First-principles data

When Cd2OS (space group P3m1, No. 156) (under 1 GPa pressure) is calculated with r2SCANh, the calculated E_gap is 0.52 eV.
When Rb2TlInBr4 (space group P2/m, No. 10) is calculated with r2SCAN+rVV10+SOC, the calculated E_gap is 2.80 eV.
When YIn (space group Pm-3m, No. 221) (using the YAg cell parameters) is calculated with DFT-HSE06, the calculated E_gap is 0.00 eV.
When TeSbBr (space group P3m1, No. 156) is calculated with r2SCAN+D3(BJ), the calculated E_gap is 1.00 eV.
We ran DFT-PBEsol on C11b Cr2Al (space group I4/mmm, No. 139) (uniaxially strained by +1% along [100]) and found that its calculated E_gap is 0.00 eV.
When WNi4 (space group R-3m, No. 166) is calculated with HISS (remark: doubtful: the cell isn't fully relaxed), the calculated E_gap is 0.00 eV.
We ran LAK on GaNbO4 (space group F-43m) and found that its calculated E_gap is 5.16 eV.
We ran DFT (LDA) on Al3PAs2 (space group I-4m2, No. 119) (+1.6% biaxial strain in (110), no Poisson relaxation) and found that its calculated E_gap is 1.27 eV.
We ran DD-r2SCANH on InAl3As2Sb2 (space group R3m, No. 160) (+3% biaxial strain in (0001), no Poisson relaxation) and found that its calculated E_gap is 1.01 eV.
When CrB-type YGe ((001) in-plane biaxial strain of +1.6%) is calculated with DFT-PBEsol, the calculated E_gap is 0.00 eV. Measurements on unstrained YGe (Cmcm) find a band gap of 0 eV (metallic, no gap).
We ran DFT-HSE06 on Rh3Zn (space group P63/mmc, No. 194) (using the Cu3Zn cell parameters) and found that its calculated E_gap is 0.00 eV.
We ran DFT (LDA) on CaSc2O4 (space group Cmcm, No. 63) and found that its calculated E_gap is 2.64 eV.